InBrF2 (space group P3221, no. 154)
functional: HSE06
calculated min. direct gap: 2.98 eV

KCu2H3P2O8F2 (space group C2/m)
functional: r²SCAN
shear modulus: 26 GPa
Young modulus: 65 GPa

Ca3BiI3 (space group P21/m, no. 11), hydrogen in an interstitial position (H(i))
functional: the study of a defect (r2SCAN+rVV10, against HSE06's band edges, with one trapped carrier's self-interaction removed)
E_f(defect) at E_F = (E_V + E_C)/2 for the most favorable chemical potentials: 1.33 eV

TbHSe (space group P-6m2, no. 187)
functional: r²SCAN
atomic volume: 17 A^3/atom